Within DFT-r2SCAN, AgNiSn (F-43m) is found to have a volumetric mass density of 8.676 g cm⁻³, an avg. NN distance rNN of 2.608 Å, a lattice parameter a of 6.022 Å and a Ni-site bond length averaged over the 8 nearest neighbours of 2.608 Å. tetrataenite (NiFe) was studied in DFT-r2SCAN, where its magnetic moment equals 1.77 μB/atom. Experiment gives Fe0.5Ni0.5 (alloy, Fm-3m) a saturation moment per atom of 1.56 μB (single crystal, 300 K, disordered, volume magnetization). Within TM, MgCd₂HgSe₄ (P3m1, No. 156) is found to have a hole conductivity effective mass (directional harmonic mean) of 0.216 m_e. KAlTe₂ (P4₂/m, No. 84) ((001) in-plane biaxial strain of -3%) was studied in SOGGA, where its average volume per atom equals 43.5 A^3/atom. B8N2AsP3Sb2 (C2) was studied in SevenNet-0 (machine-learned potential), where its average volume per atom equals 12.0 A^3/atom. Within DFT-HSE06, MgZn₃S₂Se₂ (Pmm2, No. 25) (constrained to the CdZn₃S₂Se₂ lattice) is found to have a calculated energy gap of 2.74 eV. Nb₅WCo₄ (P4/mmm, No. 123) (ε_[001] = -0.75%, uniaxial) was studied in DFT-r2SCAN, where its mean ε_trans equals 0.212 %. Ta2Sn3S10 (P-3m1) (on the lattice of Ta2Sn3Se10) was studied in rev-vdW-DF2, where its DOS within ~0.4 eV of EF equals 0.343 states/eV per atom. Sn₃Ge₂Si₇ (P3m1, No. 156) ((11-20) in-plane biaxial strain of -2%) was studied in MACE-MPA-0 (machine-learned potential), where its strain energy per atom equals 7.908 meV/atom and its mean in-plane stress (negative in compression) equals -2.607 GPa. BaCaMn₄Sb₄ (Pm, No. 6) was studied in DFT-PBEsol, where its average volume per atom equals 22.4 A^3/atom. Within vdW-DF-C09, Mg₂Cd₃AuCu₂ (C222, No. 21) is found to have a DOS within ~0.2 eV of EF of 0.238 states/eV per atom. Within DFT-HSE06, ordered La₃In₀.₇₅Al₀.₂₅ (P4/mmm, No. 123) is found to have an average volume per atom of 32.7 A^3/atom. Within SG4, V₂Cu (Fmmm, No. 69) ((001) in-plane biaxial strain of +0.8%) is found to have a calculated energy gap of 0.00 eV. SrNiPdGaSi (Pma2) was studied in AM05, where its DOS within ~0.4 eV of EF equals 0.608 states/eV per atom. Zr₂TiSi₂ (P4/mbm, No. 127) was studied in DFT-PBEsol, where its average volume per atom equals 17.2 A^3/atom. Within BEEF-vdW, HfZrNi₂Au (Cmmm, No. 65) ((001) in-plane biaxial strain of +2%) (remark: doubtful) is found to have a DOS within ~0.2 eV of EF of 0.678 states/eV per atom. PbSnZnSe3 (I4mm) was studied in DFT-PBEsol, where its DOS within ~0.2 eV of EF equals 0.118 states/eV per atom. Within DFT-PBEsol, AgLuS₂ (R-3m, No. 166) is found to have a calculated minimum direct band gap of 2.130 eV. RbLuTe₂ (P6₃/mmc, No. 194) was studied in CAM-B3LYP+SOC, where its lowest zone-centre optic mode frequency (negative when imaginary) equals 24.30 cm-1. Within DFT-r2SCAN, Sn₄Zn₂S₃Se₃ (C2/m, No. 12) is found to have a shortest S–neighbor distance in the first coordination shell of 2.476 Å and a distance from sulfur to the furthest atom in its first coordination sphere of 3.010 Å. AgZn₂GaO₄ (Fmm2, No. 42) was studied in DFT-PBEsol (remark: doubtful: it relaxed to a cell whose proportions differ from the given one's by over 8%), where its R at 589 nm equals 14.69 %, its refractive index n (λ = 589 nm) equals 2.141, its imaginary refractive index (589 nm) equals 0.414, its refractive index n (λ = 193 nm) equals 2.054 and its imaginary refractive index (193 nm) equals 0.694. ordered Li₃As₀.₅P₀.₅ (P-6m2, No. 187) was studied in BEEF-vdW, where its C33 equals 101.5 GPa, its C44 equals 23.96 GPa, its Hill-averaged Poisson ratio equals 0.168, its polycrystalline longitudinal sound velocity equals 6.545 km/s, its aggregate shear-wave velocity VS equals 4.135 km/s and its ΘD (elastic) equals 547.7 K. CoPt₂Cu₃ (Pmmm, No. 47) ((001) in-plane biaxial strain of +1.5%) was studied in DFT-PBEsol, where its average volume per atom equals 12.8 A^3/atom. Within DFT-HSE06, RhPtAgAl (F-43m, No. 216) (P = 5 GPa) is found to have an average volume per atom of 14.7 A^3/atom. Zn3PbCd6S2Te8 (P1) was studied in mBJ, where its calculated minimum direct band gap equals 1.780 eV. Within MGGAC, C₄H₅BrN₂O (P-1, No. 2) (P = 1 GPa) is found to have a calculated minimum direct band gap of 4.323 eV. MnMoRh₂ (P4/mmm, No. 123) was studied in DFT-PBEsol (remark: not the ground state), where its enthalpy of formation equals -0.11 eV atom⁻¹. SnZrSe3Te (Pm) was studied in r2SCAN+rVV10, where its enthalpy of formation equals -0.85 eV atom⁻¹. Within PET-OMAD-S+D3(BJ) (machine-learned potential), Ca₂Al₂Se₃Te₂ (P-3m1, No. 164) is found to have a GH of 19.33 GPa, a VRH-averaged elastic modulus E of 50.04 GPa, a C11 of 71.64 GPa, a C12 of 27.94 GPa, a C13 of 24.53 GPa and a C33 of 68.02 GPa. Within MS2, ordered Sn₁.₅Si₁.₅Pb (P3m1, No. 156) is found to have an average volume per atom of 30.4 A^3/atom. Within DFT-HSE06, Cs₂PbTe₂ (Ibam, No. 72) ((001) in-plane biaxial strain of -2.4%) is found to have a calculated energy gap of 2.12 eV. Within MS-B86bl, CuNiAl (P3m1, No. 156) is found to have a DOS within ~0.2 eV of EF of 0.690 states/eV per atom.